## isolated neutral K–Zn atom pair, lowest electronic state found, head-on collision, by centre-of-mass energy
scalar-relativistic MP2 results
remark: not checked against measurements
minimum approach distance at an energy of 1000 eV: 0.514 angstrom
minimum approach distance at an energy of 3000 eV: 0.3428 angstrom

## an isolated pair of neutral O and Zn atoms, lowest electronic state found, head-on collision, by centre-of-mass energy
scalar-relativistic PBE0 results
remark: not checked against measurements
minimum approach distance at an energy of 1 eV: 1.391 angstrom
minimum approach distance at an energy of 3 eV: 1.314 angstrom
minimum approach distance at an energy of 10 eV: 1.173 angstrom
minimum approach distance at an energy of 30 eV: 0.997 angstrom
minimum approach distance at an energy of 100 eV: 0.769 angstrom
minimum approach distance at an energy of 300 eV: 0.568 angstrom

## isolated neutral H–In atom pair, lowest electronic state found, head-on collision, by centre-of-mass energy
scalar-relativistic ωB97M-V results
remark: not checked against measurements
minimum approach distance at an energy of 1 eV: 1.232 angstrom
minimum approach distance at an energy of 3 eV: 1.145 angstrom
minimum approach distance at an energy of 10 eV: 0.970 angstrom
minimum approach distance at an energy of 30 eV: 0.753 angstrom
minimum approach distance at an energy of 100 eV: 0.522 angstrom
minimum approach distance at an energy of 300 eV: 0.3525 angstrom

## isolated neutral B–Ar atom pair, lowest electronic state found, head-on collision, by centre-of-mass energy
scalar-relativistic MP2 results
remark: not checked against measurements
minimum approach distance at an energy of 1 eV: 2.002 angstrom
minimum approach distance at an energy of 3 eV: 1.588 angstrom
minimum approach distance at an energy of 10 eV: 1.243 angstrom
minimum approach distance at an energy of 30 eV: 0.994 angstrom
minimum approach distance at an energy of 100 eV: 0.732 angstrom
minimum approach distance at an energy of 300 eV: 0.4828 angstrom

## isolated neutral B–Ta atom pair, lowest electronic state found, head-on collision, by centre-of-mass energy
scalar-relativistic CCSD(T) results
remark: not checked against measurements; lacks spin-orbit coupling, which matters here
minimum approach distance at an energy of 30 eV: 1.055 angstrom
minimum approach distance at an energy of 100 eV: 0.819 angstrom
minimum approach distance at an energy of 300 eV: 0.611 angstrom

## isolated neutral Te–Ir atom pair, lowest electronic state found, head-on collision, by centre-of-mass energy
scalar-relativistic Hartree-Fock results
remark: not checked against measurements
minimum approach distance at an energy of 300 eV: 1.019 angstrom
minimum approach distance at an energy of 1000 eV: 0.763 angstrom
minimum approach distance at an energy of 3000 eV: 0.561 angstrom

## isolated neutral Cl–Sr atom pair, lowest electronic state found, head-on collision, by centre-of-mass energy
scalar-relativistic ωB97M-V results
remark: not checked against measurements
minimum approach distance at an energy of 1 eV: 1.890 angstrom
minimum approach distance at an energy of 3 eV: 1.814 angstrom
minimum approach distance at an energy of 10 eV: 1.637 angstrom
minimum approach distance at an energy of 30 eV: 1.384 angstrom
minimum approach distance at an energy of 100 eV: 1.066 angstrom
minimum approach distance at an energy of 300 eV: 0.794 angstrom

## isolated neutral Co–Sr atom pair, lowest electronic state found, head-on collision, by centre-of-mass energy
scalar-relativistic PBE0 results
remark: not checked against measurements
minimum approach distance at an energy of 1 eV: 1.914 angstrom
minimum approach distance at an energy of 3 eV: 1.706 angstrom
minimum approach distance at an energy of 10 eV: 1.458 angstrom
minimum approach distance at an energy of 30 eV: 1.246 angstrom
minimum approach distance at an energy of 100 eV: 1.004 angstrom
minimum approach distance at an energy of 300 eV: 0.799 angstrom

## an isolated pair of neutral F and Cu atoms, lowest electronic state found, head-on collision, by centre-of-mass energy
scalar-relativistic ωB97M-V results
remark: not checked against measurements
minimum approach distance at an energy of 1000 eV: 0.3986 angstrom
minimum approach distance at an energy of 3000 eV: 0.2562 angstrom

## isolated neutral Sb–Au atom pair, lowest electronic state found, head-on collision, by centre-of-mass energy
scalar-relativistic ωB97M-V results
remark: not checked against measurements
minimum approach distance at an energy of 1000 eV: 0.767 angstrom
minimum approach distance at an energy of 3000 eV: 0.564 angstrom

## an isolated pair of neutral La and W atoms, lowest electronic state found, head-on collision, by centre-of-mass energy
scalar-relativistic r2SCAN results
remark: not checked against measurements; r2SCAN's free La atom has a configuration that isn't the lowest in CCSD(T); lacks spin-orbit coupling, which matters here
minimum approach distance at an energy of 1 eV: 1.866 angstrom
minimum approach distance at an energy of 3 eV: 1.808 angstrom
minimum approach distance at an energy of 10 eV: 1.671 angstrom
minimum approach distance at an energy of 30 eV: 1.487 angstrom
minimum approach distance at an energy of 100 eV: 1.242 angstrom
minimum approach distance at an energy of 300 eV: 1.004 angstrom

## isolated neutral I–Tl atom pair, lowest electronic state found, head-on collision, by centre-of-mass energy
scalar-relativistic r2SCAN results
remark: not checked against measurements; lacks spin-orbit coupling, which matters here
minimum approach distance at an energy of 1 eV: 2.104 angstrom
minimum approach distance at an energy of 3 eV: 2.019 angstrom
minimum approach distance at an energy of 10 eV: 1.835 angstrom
minimum approach distance at an energy of 30 eV: 1.595 angstrom
minimum approach distance at an energy of 100 eV: 1.303 angstrom

## isolated neutral Ne–Sn atom pair, lowest electronic state found, head-on collision, by centre-of-mass energy
scalar-relativistic LDA results
remark: not checked against measurements
minimum approach distance at an energy of 1000 eV: 0.4968 angstrom
minimum approach distance at an energy of 3000 eV: 0.3278 angstrom

## an isolated pair of neutral Br and Te atoms, lowest electronic state found, head-on collision, by centre-of-mass energy
scalar-relativistic LDA results
remark: not checked against measurements
minimum approach distance at an energy of 1000 eV: 0.679 angstrom
minimum approach distance at an energy of 3000 eV: 0.4778 angstrom

## isolated neutral Na–Y atom pair, lowest electronic state found, head-on collision, by centre-of-mass energy
scalar-relativistic Hartree-Fock results
remark: not checked against measurements
minimum approach distance at an energy of 1000 eV: 0.4819 angstrom
minimum approach distance at an energy of 3000 eV: 0.3137 angstrom

## isolated neutral Mg–Os atom pair, lowest electronic state found, head-on collision, by centre-of-mass energy
scalar-relativistic r2SCAN results
remark: not checked against measurements; lacks spin-orbit coupling, which matters here
minimum approach distance at an energy of 1 eV: 1.939 angstrom
minimum approach distance at an energy of 3 eV: 1.806 angstrom
minimum approach distance at an energy of 10 eV: 1.551 angstrom
minimum approach distance at an energy of 30 eV: 1.289 angstrom
minimum approach distance at an energy of 100 eV: 1.014 angstrom

## isolated neutral Y–Ag atom pair, lowest electronic state found, head-on collision, by centre-of-mass energy
scalar-relativistic ωB97M-V results
remark: not checked against measurements
minimum approach distance at an energy of 1 eV: 2.109 angstrom
minimum approach distance at an energy of 3 eV: 1.957 angstrom
minimum approach distance at an energy of 10 eV: 1.701 angstrom
minimum approach distance at an energy of 30 eV: 1.438 angstrom
minimum approach distance at an energy of 100 eV: 1.154 angstrom
minimum approach distance at an energy of 300 eV: 0.918 angstrom

## an isolated pair of neutral I and Cs atoms, lowest electronic state found, head-on collision, by centre-of-mass energy
scalar-relativistic r2SCAN results
remark: not checked against measurements
minimum approach distance at an energy of 1 eV: 2.366 angstrom
minimum approach distance at an energy of 3 eV: 2.261 angstrom
minimum approach distance at an energy of 10 eV: 2.035 angstrom
minimum approach distance at an energy of 30 eV: 1.727 angstrom
minimum approach distance at an energy of 100 eV: 1.354 angstrom
minimum approach distance at an energy of 300 eV: 1.039 angstrom

## isolated neutral He–In atom pair, lowest electronic state found, head-on collision, by centre-of-mass energy
scalar-relativistic ωB97M-V results
remark: not checked against measurements
minimum approach distance at an energy of 1 eV: 1.859 angstrom
minimum approach distance at an energy of 3 eV: 1.527 angstrom
minimum approach distance at an energy of 10 eV: 1.202 angstrom
minimum approach distance at an energy of 30 eV: 0.937 angstrom
minimum approach distance at an energy of 100 eV: 0.661 angstrom
minimum approach distance at an energy of 300 eV: 0.4521 angstrom

## isolated neutral Zr–Au atom pair, lowest electronic state found, head-on collision, by centre-of-mass energy
scalar-relativistic LDA results
remark: not checked against measurements
minimum approach distance at an energy of 1 eV: 1.871 angstrom
minimum approach distance at an energy of 3 eV: 1.802 angstrom
minimum approach distance at an energy of 10 eV: 1.649 angstrom
minimum approach distance at an energy of 30 eV: 1.447 angstrom
minimum approach distance at an energy of 100 eV: 1.193 angstrom
minimum approach distance at an energy of 300 eV: 0.962 angstrom

## isolated neutral Cl–Zr atom pair, lowest electronic state found, head-on collision, by centre-of-mass energy
scalar-relativistic CCSD(T) results
remark: not checked against measurements
minimum approach distance at an energy of 10 eV: 1.537 angstrom
minimum approach distance at an energy of 30 eV: 1.330 angstrom
minimum approach distance at an energy of 100 eV: 1.050 angstrom
minimum approach distance at an energy of 300 eV: 0.796 angstrom
minimum approach distance at an energy of 1000 eV: 0.541 angstrom
minimum approach distance at an energy of 3000 eV: 0.3695 angstrom

## isolated neutral Ge–Tl atom pair, lowest electronic state found, head-on collision, by centre-of-mass energy
scalar-relativistic r2SCAN results
remark: not checked against measurements; lacks spin-orbit coupling, which matters here
minimum approach distance at an energy of 1 eV: 1.995 angstrom
minimum approach distance at an energy of 3 eV: 1.875 angstrom
minimum approach distance at an energy of 10 eV: 1.663 angstrom
minimum approach distance at an energy of 30 eV: 1.431 angstrom
minimum approach distance at an energy of 100 eV: 1.166 angstrom

## an isolated pair of neutral Be and P atoms, lowest electronic state found, head-on collision, by centre-of-mass energy
scalar-relativistic r2SCAN results
remark: not checked against measurements
minimum approach distance at an energy of 1000 eV: 0.2496 angstrom
minimum approach distance at an energy of 3000 eV: 0.1324 angstrom

## isolated neutral Mg–Sr atom pair, lowest electronic state found, head-on collision, by centre-of-mass energy
scalar-relativistic r2SCAN results
remark: not checked against measurements
minimum approach distance at an energy of 1000 eV: 0.4923 angstrom
minimum approach distance at an energy of 3000 eV: 0.3207 angstrom

## an isolated pair of neutral Ca and Zn atoms, lowest electronic state found, head-on collision, by centre-of-mass energy
scalar-relativistic LDA results
remark: not checked against measurements
minimum approach distance at an energy of 1 eV: 2.345 angstrom
minimum approach distance at an energy of 3 eV: 1.975 angstrom
minimum approach distance at an energy of 10 eV: 1.562 angstrom
minimum approach distance at an energy of 30 eV: 1.253 angstrom
minimum approach distance at an energy of 100 eV: 0.962 angstrom
minimum approach distance at an energy of 300 eV: 0.719 angstrom

## isolated neutral Cr–Ga atom pair, lowest electronic state found, head-on collision, by centre-of-mass energy
scalar-relativistic ωB97M-V results
remark: not checked against measurements
minimum approach distance at an energy of 1000 eV: 0.530 angstrom
minimum approach distance at an energy of 3000 eV: 0.3741 angstrom

## isolated neutral Ge–Cd atom pair, lowest electronic state found, head-on collision, by centre-of-mass energy
scalar-relativistic r2SCAN results
remark: not checked against measurements
minimum approach distance at an energy of 1000 eV: 0.636 angstrom
minimum approach distance at an energy of 3000 eV: 0.4586 angstrom

## an isolated pair of neutral Zr and Xe atoms, lowest electronic state found, head-on collision, by centre-of-mass energy
scalar-relativistic Hartree-Fock results
remark: not checked against measurements
minimum approach distance at an energy of 1 eV: 2.702 angstrom
minimum approach distance at an energy of 3 eV: 2.363 angstrom
minimum approach distance at an energy of 10 eV: 1.997 angstrom
minimum approach distance at an energy of 30 eV: 1.655 angstrom
minimum approach distance at an energy of 100 eV: 1.293 angstrom
minimum approach distance at an energy of 300 eV: 0.984 angstrom

## isolated neutral Mn–Zr atom pair, lowest electronic state found, head-on collision, by centre-of-mass energy
scalar-relativistic ωB97M-V results
remark: not checked against measurements
minimum approach distance at an energy of 1 eV: 1.768 angstrom
minimum approach distance at an energy of 3 eV: 1.599 angstrom
minimum approach distance at an energy of 10 eV: 1.400 angstrom
minimum approach distance at an energy of 30 eV: 1.217 angstrom
minimum approach distance at an energy of 100 eV: 0.995 angstrom
minimum approach distance at an energy of 300 eV: 0.797 angstrom

## isolated neutral Sr–I atom pair, lowest electronic state found, head-on collision, by centre-of-mass energy
scalar-relativistic PBE0 results
remark: not checked against measurements
minimum approach distance at an energy of 1 eV: 2.208 angstrom
minimum approach distance at an energy of 3 eV: 2.109 angstrom
minimum approach distance at an energy of 10 eV: 1.899 angstrom
minimum approach distance at an energy of 30 eV: 1.618 angstrom
minimum approach distance at an energy of 100 eV: 1.263 angstrom
minimum approach distance at an energy of 300 eV: 0.964 angstrom

## isolated neutral Se–Bi atom pair, lowest electronic state found, head-on collision, by centre-of-mass energy
scalar-relativistic PBE0 results
remark: not checked against measurements
minimum approach distance at an energy of 300 eV: 0.960 angstrom
minimum approach distance at an energy of 1000 eV: 0.712 angstrom
minimum approach distance at an energy of 3000 eV: 0.518 angstrom

## isolated neutral In–Hg atom pair, lowest electronic state found, head-on collision, by centre-of-mass energy
scalar-relativistic ωB97M-V results
remark: not checked against measurements
minimum approach distance at an energy of 1 eV: 2.323 angstrom
minimum approach distance at an energy of 3 eV: 2.106 angstrom
minimum approach distance at an energy of 10 eV: 1.833 angstrom
minimum approach distance at an energy of 30 eV: 1.573 angstrom
minimum approach distance at an energy of 100 eV: 1.285 angstrom
minimum approach distance at an energy of 300 eV: 1.023 angstrom